Computed values

r²SCAN+rVV10 run on Ba2In2Sb3 in C2/m, monoclinic, Mössbauer hyperfine parameters of 121Sb finished: mean isomer shift against InSb = -0.04 mm/s
r²SCAN+rVV10 run on La4GeSb2Te in P2/m, monoclinic, Mössbauer hyperfine parameters of 121Sb finished: mean isomer shift against InSb = 1.01 mm/s